{"compound": "indium gallium aluminum nitride InGa₃Al₂N₆", "space_group": "P3m1", "method": "DFT-LDA", "effective mass of electrons [m_0]": 0.21}
{"compound": "lead magnesium sulfide PbMgS₂", "space_group": "R3m", "system": "at a pressure of 3 GPa", "method": "rev-vdW-DF2", "effective mass of electrons [m_0]": 0.52}
{"compound": "ordered K₀.₅Li₀.₅TaO₃", "space_group": "R32", "method": "DFT (r2SCAN)", "effective mass of electrons [m_0]": 0.51}
{"compound": "yttrium scandium indium nitride YSc₂In₂N₅", "space_group": "R3̄m", "method": "DFT (PBEsol)", "effective mass of electrons [m_0]": 0.57}
{"compound": "WMo3S8", "space_group": "Imm2", "system": "+1% biaxial strain in the (010) plane, other dimensions held", "method": "PBE+D3(BJ)", "remark": "doubtful", "effective mass of electrons [m_0]": 0.62}
{"compound": "Al₃AsP₂", "space_group": "P3m1", "method": "DFT (PBE)", "effective mass of electrons [m_0]": 0.33}
{"compound": "ordered YSc₀.₅In₀.₂₅Ga₀.₂₅N₂", "space_group": "Cm", "system": "(001) biaxial strain, ε = -3.6%", "method": "DFT (r2SCAN)", "effective mass of electrons [m_0]": 0.31}
{"compound": "Mg2CdZnTe4", "space_group": "P3m1", "method": "PW91", "effective mass of electrons [m_0]": 0.12}
{"compound": "GeSe", "system": "2D sheet", "method": "r2SCAN+rVV10", "remark": "doubtful", "effective mass of electrons [m_0]": 0.17}
{"compound": "Mg₃SSeTe", "space_group": "P3m1", "method": "DFT (PBEsol)", "effective mass of electrons [m_0]": 0.21}
{"compound": "ordered In₀.₇₅Al₀.₂₅P₀.₂₅As₀.₇₅", "space_group": "R3m", "system": "(0001) biaxial strain, ε = +1.5%", "method": "PBE+D3(BJ)", "effective mass of electrons [m_0]": 0.03}
{"compound": "BiSbS3", "space_group": "C2", "method": "DFT (PBEsol)", "effective mass of electrons [m_0]": 0.29}
{"compound": "AsSb₃Se₃Te₃", "space_group": "Cm", "method": "PBE+D3(BJ)", "remark": "doubtful: the gap is so narrow that the bands may be inverted", "effective mass of electrons [m_0]": 0.16}
{"compound": "HfZr3S8", "space_group": "P-42m", "method": "r2SCAN+rVV10", "effective mass of electrons [m_0]": 0.51}
{"compound": "magnesium tin oxide MgSnO₂", "space_group": "P4mm", "system": "at a pressure of 4 GPa", "method": "PBE+D3(BJ)", "effective mass of electrons [m_0]": 0.44}
{"compound": "GaAlN2", "space_group": "P3m1", "system": "-2% biaxial strain in the (0001) plane", "method": "GLLB-SC", "effective mass of electrons [m_0]": 0.26}
{"compound": "CaZnC2O6", "space_group": "R-3", "method": "DFT-LDA", "effective mass of electrons [m_0]": 1.02}
{"compound": "ordered Sn₀.₅Ge₀.₂₅Si₀.₂₅O₂", "space_group": "C2/m", "method": "WC", "effective mass of electrons [m_0]": 0.23}
{"compound": "LiS₆SbTi₂", "space_group": "R3", "system": "uniaxially strained by -0.75% along [0001]", "method": "DFT (PBE)", "effective mass of electrons [m_0]": 1.05}
{"compound": "KScHf2O6", "space_group": "Amm2", "method": "DFT (r2SCAN)", "remark": "doubtful", "effective mass of electrons [m_0]": 2.20}
{"compound": "ordered Mg₀.₃₇₅Cd₀.₁₂₅Zn₀.₅O", "space_group": "Pm", "system": "uniaxially strained by +1% along [001]", "method": "PBE+D4", "effective mass of electrons [m_0]": 0.20}
{"compound": "ordered Ge₀.₅Si₀.₅O₂", "space_group": "P2", "system": "uniaxially strained by -1% along [001]", "method": "DFT (r2SCAN)", "effective mass of electrons [m_0]": 0.51}
{"compound": "tetragonal BaO2", "space_group": "I4/mmm", "system": "+3% uniaxial strain along [110], other dimensions held", "method": "DFT (PBE)", "effective mass of electrons [m_0]": 0.60}
{"compound": "aluminum scandium tantalum oxide AlScTa₂O₈", "space_group": "I4̄", "method": "DFT (PBE)", "remark": "doubtful", "effective mass of electrons [m_0]": 1.42}